Computed values

| Crystal | System | Method | Remark | Excess energy per surface area (mean of both faces, relative to the crystal and free NH3 and H2O at 0 K) [J/m²] | Energy relative to the bulk monoclinic (P21/c) phase and free NH3 and H2O at 0 K [meV per cation] | Energy above the lowest structure found for this film [meV per cation] |
|---|---|---|---|---|---|---|
| free-standing (101) slab of polar orthorhombic (Pca21) Hf0.5Zr0.5O2 with 8 cation layers | polar c axis, alternating Hf/Zr planes, 1 × (O → NH) per 37 Å² surface cell on each side | r²SCAN+rVV10 | not checked against measurements; includes the effect of the field from its faces' net charge; it may have no barrier to the lower form; only metastable | 2.632 | 794.5 | 40 |